model native oxide of W: a-WO3, 4.1 OH nm⁻², reaction [C4H9O3P]H* + Ru(EtCp)2 → [C4H9O3P]Ru(EtCp)* + EtCpH (Ru(EtCp)2 = bis(ethylcyclopentadienyl)ruthenium) at a full inhibitor layer of butylphosphonic acid (bound by BuPO3H2 + OH* → PC4H10O3* + H2O; 1.4 per nm²), lateral cell area: 1.46 nm² / HSE06-D3(BJ)//r²SCAN+rVV10 (remark: not checked against measurements; an electron may have moved between the precursor and the surface; its electronic state is in doubt; may be too low, as electrons probably enter the slab's coarsely sampled conduction band; one patch of a glass that a learned potential made) / ΔE_TS (vs. separated reactants) 1.97 eV / activation energy from the adsorbed state 3.00 eV
NH2/NH-terminated amorphous Si3N4 (4.3 NH2/nm², 4.3 NH/nm²), reaction [C4H10O3Si]H* + MoCl5 → [C4H10O3Si]MoCl4* + HCl at a full inhibitor layer of butyltrihydroxysilane (bound by Si(nBu)(OH)3 + NH2* → SiC4H11O3* + NH3; 3.4 per nm²), lateral cell area: 1.16 nm² / optB88-vdW//r²SCAN+rVV10 (remark: not checked against measurements; from a constrained structure, not a true saddle; its edge-sharing tetrahedra may be unusually reactive; one patch of a glass that a learned potential made; the slab has a lower form) / ΔE_TS (vs. separated reactants) 0.15 eV
a-SiO2 (4.1 OH/nm²), reaction Mo(MeCp)(CO)2(NO) → Mo(MeCp)(CO)(NO)* + CO (Mo(MeCp)(CO)2(NO) = dicarbonyl(methylcyclopentadienyl)(nitrosyl)molybdenum) at a full inhibitor layer of (dimethylamino)trimethylsilane (bound by SiMe3(NMe2) + H* → SiC3H9* + C2H7N; 2.8 per nm²), lateral cell area: 1.45 nm² / rev-vdW-DF2//r²SCAN+rVV10 (remark: not checked against measurements; one patch of a glass that a learned potential made; the slab has a lower form) / ΔE_TS (vs. separated reactants) 2.17 eV / activation energy from the adsorbed state 2.67 eV / transition-state destabilization by the inhibitor (positive if raised), inhibited minus uninhibited surface at their respective best sites 1.27 eV / ΔE, separated reactants → adsorbed products 1.76 eV / energy of the separated products relative to the separated reactants 1.88 eV
clean Rh(111), reaction HfCl4 → HfCl3* + Cl* at a full inhibitor layer of butanethiol (bound by BuSH → C4H9S* + ½ H2; 7.0 per nm²), lateral cell area: 0.99 nm² / optB88-vdW//r²SCAN+rVV10 (remark: not checked against measurements; a surface atom is drawn up, over an unknown barrier; its electronic state is in doubt; r2SCAN+rVV10's magnetism here may be an artefact; the top may be a constrained point on the way into the layer) / ΔE_TS (vs. separated reactants) 4.86 eV / transition-state destabilization by the inhibitor (positive if raised), inhibited minus uninhibited surface at their respective best sites 6.76 eV
clean Ru(0001), reaction NiCp2 → Ni(C5H5)* + C5H5* (NiCp2 = bis(cyclopentadienyl)nickel) at a full inhibitor layer of (dimethylamino)trimethylsilane (bound by SiMe3(NMe2) → SiC5H14N* + ½ H2; 1.9 per nm²), lateral cell area: 1.57 nm² / r²SCAN+rVV10 (remark: not checked against measurements; from a constrained structure, not a true saddle; the inhibitors move aside, over an unknown barrier; the top may be a constrained point on the way into the layer) / ΔE_TS (vs. separated reactants) 0.23 eV / transition-state destabilization by the inhibitor (positive if raised), inhibited minus uninhibited surface at their respective best sites 3.76 eV
OH-covered wurtzite CoO(0001) (5.7 bridging OH/nm²) as a model for the native oxide on Co, reaction MoO2Cl2 → MoO2Cl* + Cl* at a full inhibitor layer of butanethiol (bound by BuSH + OH* → C4H9S* + H2O; 5.7 per nm²), less one molecule per cell,, lateral cell area: 1.40 nm² / optB88-vdW//r²SCAN+rVV10 (remark: not checked against measurements; from a constrained structure, not a true saddle; the top may be a constrained point on the way into the layer; this method nearly closes the oxide's gap) / ΔE_TS (vs. separated reactants) -0.33 eV / transition-state destabilization by the inhibitor (positive if raised), inhibited minus uninhibited surface at their respective best sites 1.94 eV
Cu2O(100) with 5.6 bridging OH per nm² (a model of copper's native oxide), reaction Ru(EtCp)2 → C14H17Ru* + H* (by C-H scission, and then H2O leaves to the gas; Ru(EtCp)2 = bis(ethylcyclopentadienyl)ruthenium) at a full inhibitor layer of 3-hexyne (bound by hexyne + H* → C6H11*; 2.8 per nm²), 1.43 nm² cell / HSE06-D3(BJ)//r²SCAN+rVV10 (remark: not checked against measurements; from a constrained structure, not a true saddle; the highest top is that of the by-product's leaving) / ΔE_TS (vs. separated reactants) 1.98 eV / activation energy from the adsorbed state 2.73 eV / energy of an earlier top, at which the bonds change (relative to the separated reactants) 1.52 eV
clean Cu(111), reaction [C4H9S]* + Si(NCO)4 → NCO* + [C4H9S]Si(NCO)3 at a full inhibitor layer of butanethiol (bound by BuSH → C4H9S* + ½ H2; 6.1 per nm²), less one molecule per cell,, lateral cell area: 1.48 nm² / optB88-vdW//r²SCAN+rVV10 (remark: not checked against measurements) / ΔE_TS (vs. separated reactants) 1.20 eV / activation energy from the adsorbed state 2.15 eV / ΔE, separated reactants → adsorbed products -0.10 eV / energy of the separated products relative to the separated reactants 1.04 eV
clean Mo(110), reaction CoCp2 → C10H9Co* + H* (by C-H scission; CoCp2 = bis(cyclopentadienyl)cobalt), lateral cell area: 1.12 nm² / RPBE//r²SCAN+rVV10 (remark: r2SCAN+rVV10 missed its lab check on barriers; crowded by its periodic images) / ΔE_TS (vs. separated reactants) -1.16 eV
bare C54 TiSi2(001) surface, reaction C4H10O3P* + H2O → BuPO3H2 + OH* at a full inhibitor layer of butylphosphonic acid (bound by BuPO3H2 → PC4H10O3* + H*; 3.8 per nm²), lateral cell area: 1.57 nm² / r²SCAN+rVV10 (remark: this method missed its lab check on layers' densities and losses; the saddle may be that of another motion; the slab has a lower form) / ΔE_TS (vs. separated reactants) 0.01 eV
a-HfO2 (6.7 OH/nm²), reaction O-[C5H10F3Si]* + Hf(NMe2)4 → O-Hf(NMe2)3* + [C5H10F3Si]NMe2 (Hf(NMe2)4 = tetrakis(dimethylamido)hafnium) at a full inhibitor layer of (dimethylamino)dimethyl(3,3,3-trifluoropropyl)silane (bound by SiMe2(C2H4CF3)(NMe2) + H* → SiC5H10F3* + C2H7N; 1.7 per nm²), lateral cell area: 1.19 nm² / optB88-vdW//r²SCAN+rVV10 (remark: not checked against measurements; an unconfirmed saddle; one patch of a glass that a learned potential made; other bonds change too) / ΔE_TS (vs. separated reactants) 0.22 eV / activation energy from the adsorbed state 1.27 eV
clean TiN(100), reaction Co(CO)3(NO) → O* + C3CoNO3* at a full inhibitor layer of butanethiol (bound by BuSH → C4H9S* + ½ H2; 5.6 per nm²), lateral cell area: 1.78 nm² / r²SCAN+rVV10 (remark: not checked against measurements; a higher saddle may lie on the way; an unconfirmed saddle; the inhibitors move aside, over an unknown barrier; the reference layer relaxed to a lower form) / ΔE_TS (vs. separated reactants) 2.05 eV / transition-state destabilization by the inhibitor (positive if raised), inhibited minus uninhibited surface at their respective best sites 4.00 eV
hydroxylated monoclinic ZrO2(-111), with 4.5 bridging OH per nm², reaction Zr(NMe2)4 → Zr(NMe2)3* + NMe2* (Zr(NMe2)4 = tetrakis(dimethylamido)zirconium) at a full inhibitor layer of butanethiol (bound by BuSH + OH* → C4H9S* + H2O; 3.0 per nm²), less one molecule per cell,, 1.33 nm² cell / HSE06-D3(BJ)//r²SCAN+rVV10 (remark: not checked against measurements; a lower path may exist; the top may be a constrained point on the way into the layer; the top of the way in, as none of the reaction's own was located) / ΔE_TS (vs. separated reactants) -1.11 eV / transition-state destabilization by the inhibitor (positive if raised), inhibited minus uninhibited surface at their respective best sites 0.84 eV
clean W(110), reaction [C6H5O3P]H* + HfCl4 → [C6H5O3P]HfCl3* + HCl at a full inhibitor layer of phenylphosphonic acid (bound by PhPO3H2 → PC6H6O3* + ½ H2; 2.0 per nm²), lateral cell area: 1.48 nm² / rev-vdW-DF2//r²SCAN+rVV10 (remark: not checked against measurements) / ΔE_TS (vs. separated reactants) -0.51 eV / activation energy from the adsorbed state 0.64 eV / ΔE, separated reactants → adsorbed products -0.59 eV / energy of the separated products relative to the separated reactants -0.19 eV
clean Ir(111), reaction MoO2Cl2 → MoO2Cl* + Cl* at a full inhibitor layer of aniline (bound by aniline → aniline*; 1.3 per nm²), less one molecule per cell,, lateral cell area: 1.59 nm² / r²SCAN+rVV10 (remark: not checked against measurements; an unconfirmed saddle) / ΔE_TS (vs. separated reactants) -2.10 eV / activation energy from the adsorbed state 0.55 eV / transition-state destabilization by the inhibitor (positive if raised), inhibited minus uninhibited surface at their respective best sites 0.31 eV
amorphous Al2O3 with 7.2 F per nm², reaction F* + Hf(NEtMe)4 → NEtMe* + HfF(NEtMe)3 (Hf(NEtMe)4 = tetrakis(ethylmethylamido)hafnium), 2.22 nm² cell / rev-vdW-DF2//r²SCAN+rVV10 (remark: r2SCAN+rVV10 missed its lab check on barriers; a lower path may exist; one patch of a glass that a learned potential made; the saddle may be that of another motion; the slab has a lower form) / ΔE_TS (vs. separated reactants) -0.12 eV
clean NiAl(110), reaction Ru(EtCp)2 → C14H17Ru* + H* (by C-H scission; Ru(EtCp)2 = bis(ethylcyclopentadienyl)ruthenium) at a full inhibitor layer of butanethiol (bound by BuSH → C4H9S* + ½ H2; 6.5 per nm²), lateral cell area: 0.92 nm² / r²SCAN+rVV10 (remark: not checked against measurements; a surface atom is drawn up, over an unknown barrier; an inhibitor lifts off the surface, over an unknown barrier; from a constrained structure, not a true saddle; includes a rearrangement of the surface; its electronic state is in doubt) / ΔE_TS (vs. separated reactants) 2.89 eV / transition-state destabilization by the inhibitor (positive if raised), inhibited minus uninhibited surface at their respective best sites 3.04 eV
bare tetragonal W2N(001) in the β-Mo2N structure, reaction MoO2Cl2 → MoO2Cl* + Cl* at a full inhibitor layer of (dimethylamino)trimethylsilane (bound by SiMe3(NMe2) → SiC5H14N* + ½ H2; 2.0 per nm²), lateral cell area: 1.46 nm² / rev-vdW-DF2//r²SCAN+rVV10 (remark: not checked against measurements; from a constrained structure, not a true saddle; its electronic state is in doubt; the slab has a lower form) / ΔE_TS (vs. separated reactants) -4.27 eV / activation energy from the adsorbed state 1.13 eV / transition-state destabilization by the inhibitor (positive if raised), inhibited minus uninhibited surface at their respective best sites 1.32 eV
bare cubic TaN(100), distorted, reaction Ru(EtCp)(dmpd) → C14H19Ru* + H* (by C-H scission, on the surface's metal atoms; Ru(EtCp)(dmpd) = (2,4-dimethylpentadienyl)(ethylcyclopentadienyl)ruthenium), 1.54 nm² cell / r²SCAN+rVV10 (remark: this method missed its lab check on barriers; a higher saddle may lie on the way; a structure isn't fully relaxed; its electronic state is in doubt; other bonds change too; the ideal slab's distortion is peculiar to this cell) / ΔE_TS (vs. separated reactants) -1.80 eV
La2O3(0001) (hexagonal, hydroxylated, 10.0 OH/nm²), reaction Ru(tmm)(CO)3 → RuC7H6O3* (in which the surface's O-H bond parts; Ru(tmm)(CO)3 = tricarbonyl(trimethylenemethane)ruthenium) at a full inhibitor layer of aniline (bound by aniline + OH* → C6H6N* + H2O; 3.3 per nm²), less one molecule per cell,, lateral cell area: 1.20 nm² / rev-vdW-DF2//r²SCAN+rVV10 (remark: not checked against measurements; the slab has a lower form; the surface has many forms, and lower ones may exist) / ΔE_TS (vs. separated reactants) 0.31 eV / activation energy from the adsorbed state 0.95 eV / transition-state destabilization by the inhibitor (positive if raised), inhibited minus uninhibited surface at their respective best sites 0.33 eV
disordered RuO2 layer on Ru(0001), with 3.8 OH per nm² (a model of ruthenium's native oxide), reaction O-H* + Ru(tmm)(CO)3 → O-Ru(CO)3(tmm·H)* (Ru(tmm)(CO)3 = tricarbonyl(trimethylenemethane)ruthenium) at a full inhibitor layer of pyridine (bound by pyridine → pyridine*; 1.9 per nm²), less one molecule per cell,, 1.57 nm² cell / rev-vdW-DF2//r²SCAN+rVV10 (remark: not checked against measurements; from a constrained structure, not a true saddle; its electronic state is in doubt; one patch of a glass that a learned potential made; the true top may be higher) / ΔE_TS (vs. separated reactants) 0.05 eV / transition-state destabilization by the inhibitor (positive if raised), inhibited minus uninhibited surface at their respective best sites -0.06 eV
H/Si0.5Ge0.5(100)-(2×1) (two H per dimer, one on each atom), reaction Ge-H* + MoOCl4 → Ge-MoOCl3* + HCl, lateral cell area: 1.22 nm² / HSE06-D3(BJ)//r²SCAN+rVV10 (remark: r2SCAN+rVV10 missed its lab check on barriers; its electronic state is in doubt; one random arrangement of the alloy) / ΔE_TS (vs. separated reactants) -0.07 eV
bare Co(0001), reaction CoCp(CO)2 → Co(CO)2* + C5H5* (CoCp(CO)2 = dicarbonyl(cyclopentadienyl)cobalt) at a full inhibitor layer of acetylacetone (enol) (bound by Hacac → C5H7O2* + ½ H2; 2.7 per nm²), less one molecule per cell,, 1.47 nm² cell / optB88-vdW//r²SCAN+rVV10 (remark: not checked against measurements; from a constrained structure, not a true saddle; other bonds change too) / ΔE_TS (vs. separated reactants) -1.04 eV / activation energy from the adsorbed state 1.06 eV / transition-state destabilization by the inhibitor (positive if raised), inhibited minus uninhibited surface at their respective best sites 1.03 eV
amorphous MoO3 slab with a surface OH density of 4.1 per nm², modeling the native oxide on molybdenum, reaction O-[C3H9Si]* + MoCl5 → O-MoCl4* + [C3H9Si]Cl at a full inhibitor layer of (dimethylamino)trimethylsilane (bound by SiMe3(NMe2) + H* → SiC3H9* + C2H7N; 2.7 per nm²), less one molecule per cell,, lateral cell area: 1.46 nm² / rev-vdW-DF2//r²SCAN+rVV10 (remark: not checked against measurements; may be too low, as electrons probably enter the slab's coarsely sampled conduction band; one patch of a glass that a learned potential made) / ΔE_TS (vs. separated reactants) 1.71 eV / activation energy from the adsorbed state 2.74 eV